Computed values

Zr2CN [C2/m] was studied in r2SCAN, where its electronic density of states near the Fermi level (within about 0.2 eV) equals 0.238 states/eV per atom.

Sc2Co2Zn intermetallic [Immm, No. 71] was studied in PBEsol+SOC, where its electronic density of states near the Fermi level (within about 0.2 eV) equals 0.744 states/eV per atom.